Calculated properties

Calculations on HgCd2Te3 in Cmc21 with r2SCAN+rVV10 shifted to the HSE06 gap yield a refractive index n (λ → ∞) of 2.86, a high-frequency dielectric constant of 8.21, a 589 nm refractive index of 3.13, a birefringence Δn at long wavelengths of 0.015, a refractive-index anisotropy at 589 nm of 0.030 and an absorption threshold for vertical transitions at α = 1 μm⁻¹ of 1.12 eV.
With r2SCAN meta-GGA, we obtain for hexagonal Laves phase MgIr2 an incompressibility of 217 GPa.